Calculated properties

Calculations on Y2RuSnC (P4/mmm) with r2SCAN yield a position of the reflectivity dip of 570 nm and a reflectance at the local minimum of the reflection spectrum of 49 %.

With r²SCAN+rVV10, we obtain for Sr4Bi2N (I4/mmm) a 6s orbital population per Bi atom (occupied states) of 1.8, a DOS-weighted average of E − EF over occupied Bi 6s states of -9.48 eV, a 6p orbital population per Bi atom (occupied states) of 4.8, a DOS-weighted average of E − EF over occupied Bi 6p states of -0.82 eV, a 2p orbital population per N atom (occupied states) of 4.7 and a DOS-weighted average of E − EF over occupied N 2p states of -0.92 eV.

With r²SCAN+rVV10, we obtain for HfZr2Se6 (P-31m) an energy separation ΔE to the next valence band of 0.00 eV.

Calculations on TlLu(CO3)2 (C2/c) with HSE06 yield a calculated bandgap energy of 5.78 eV.

Calculations on HoMn2 (Fd-3m) with r2SCAN yield a D(EF) of 0.65 per eV per atom.

With r²SCAN+U, we obtain for Ga4V2O9 (P-3c1) a largest sphere-integrated spin magnetic moment of 1.53 μ_B and an E(best non-AM order) − E(best AM order) of -5.0 meV per magnetic atom.

Calculations on Ba2La2Mg2TiWO12 (P-3m1) with r2SCAN yield an average volume per atom of 12.6 Å³ per atom.

Calculations on Sr2Bi2O5 (P21/c) with r²SCAN shifted to the HSE06 gap yield a refractive index n (λ → ∞) of 2.17, a high-frequency dielectric constant ε∞ of 4.71, a 589 nm refractive index of 2.26, a long-wavelength refractive-index anisotropy of 0.141, a double refraction for 589 nm light of 0.185 and an Abbe value of 16.

With r2SCAN, we obtain for the 151Eu Mössbauer resonance in matlockite-type EuBrF a δIS (Eu, rel. to EuF3) of -14.7 mm/s, a Eu quadrupole interaction eQV_zz of 6.47 mm/s, an electric field gradient Vzz at Eu of 5.15 ×10²¹ V/m² and an asymmetry parameter η of the Eu EFG tensor of 0.00.

Calculations on FrTi2Cl7 (P21/m) with HSE06 yield a calculated bandgap energy of 2.82 eV.

Calculations on C6H7CdI2NO (P-1) with r²SCAN+rVV10 yield an average Bader volume of N of 9.5 Å³, an average Bader volume of H of 6.7 Å³, an average Bader volume of Cd of 19.5 Å³, an average Bader volume of C of 11.0 Å³, an average Bader volume of O of 13.9 Å³ and an average Bader volume of I of 51.3 Å³.

Calculations on SrPt2 (Fd-3m) with r2SCAN yield an average volume per atom of 19.9 Å³ per atom.

Calculations on Ba2Co3F10 (C2/m) with HSE06 yield a calculated smallest direct band-gap energy Eg,dir of 4.99 eV.

Calculations on Sc2US4 (Cmcm) with r2SCAN yield a heat of formation of -2.10 eV/atom.

Calculations on Ba2PtGe (R3m) with r²SCAN+rVV10 yield a real part of the relative permittivity at 633 nm of -6.0 and an ε2 at 633 nm of 7.5.

With r2SCAN, we obtain for MgCo2Al9 (P6/mmm) a ρλ product along the least favorable axis of 24.8 ×10⁻¹⁶ Ω m².

With HSE06, we obtain for Li4BiInO6 (C2) a calculated smallest direct band-gap energy Eg,dir of 3.58 eV, a calculated band gap with SOC of 3.44 eV and a calculated minimum direct band gap with spin-orbit coupling of 3.61 eV.

Calculations on Ba2CuMoO6 (C2/m) with r2SCAN yield an elastic constant C44 of 24.9 GPa, an elastic constant C55 of 45.4 GPa, an elastic constant C66 of 51.8 GPa, an elastic constant C15 of 5.2 GPa, an elastic constant C25 of -5.0 GPa and an elastic constant C35 of 2.6 GPa.

With r2SCAN, we obtain for NbNi8 (I4/mmm) an electric field gradient Vzz at Nb of -2.25 ×10²¹ V/m², an asymmetry parameter η of the Nb EFG tensor of 0.00, an unsigned quadrupole coupling constant (QCC) of Nb of 17.4 MHz and a highest-frequency Nb NQR line of 2.90 MHz.

With r2SCAN, we obtain for V4Pt2CN (P-3m1) an ε2^inter(3 eV) of 15 and an ε2^inter(5 eV) of 11.

Calculations on Y3ScRh4 (P4/mmm) with r2SCAN yield a free-carrier plasma frequency of 4.57 eV, a Fermi-surface rms average of vF of 6.16 ×10⁵ m/s, a ρλ of 15.7 ×10⁻¹⁶ Ω m², a minimum unscreened plasma frequency of 4.37 eV, a maximum plasma energy ħω_p of 4.96 eV and a best-axis ρλ of 13.9 ×10⁻¹⁶ Ω m².

With r2SCAN, we obtain for HfZr2N3 (Immm) an ε2^inter(0.5 eV) of 63, an ε2^inter(0.75 eV) of 27, an ε2^inter(1 eV) of 8.7, an ε2^inter(1.25 eV) of 4.1, an ε2^inter(1.5 eV) of 2.5 and an ε2^inter(2 eV) of 1.2.

Calculations on Na2CaUF8 (I-4m2) with r²SCAN+U yield a calculated bandgap energy of 1.92 eV.

Calculations on NiBi2 (C2/m) with r2SCAN yield a shear modulus of 18.8 GPa, a Young's modulus of 49.4 GPa, a Poisson's ratio of 0.31, a density ρ of 10.9 g cm⁻³, a B of 41.4 GPa and a universal anisotropy of 1.2.

Calculations on ordered BaTe0.5S0.5 (P4/mmm) with r²SCAN+rVV10 yield an electron effective mass of 0.40 m_e.

Calculations on MnFeN2 (R3m) with r2SCAN yield a total magnetic moment per atom of 0.00 μB per atom.

Calculations on CaSc2Pd9 (R-3m) with r2SCAN yield a position of the reflectivity dip of 460 nm and a reflectance at the local minimum of the reflection spectrum of 53 %.

With r2SCAN, we obtain for Ti4Co5In (P4/mmm) an unscreened Drude plasma frequency ħω_p of 3.46 eV, a lowest of the three principal unscreened plasma energies of 2.31 eV, a lowest plasmon energy of 15.08 eV, a solar absorptivity of the opaque material of 48 %, a visible light transmission (VLT) through a 10 nm film of 19 % and a width of the photon-energy range with hyperbolic dispersion of 0.00 eV.

With r2SCAN, we obtain for Ta5Cu4Si4 (I4/m) a calculated bandgap energy of 0.00 eV.

Calculations on CrAu4Zn3 (R-3m) with r2SCAN yield a D(EF) of 0.28 per eV per atom.

Calculations on ordered Mg0.5Zn1.5Pd (C2/m) with r2SCAN yield an average Bader volume of Mg of 5.5 Å³, an average Bader volume of Pd of 20.9 Å³ and an average Bader volume of Zn of 13.5 Å³.

Calculations on Y3SiO (Pnma) with r2SCAN yield a heat of formation of -1.63 eV/atom.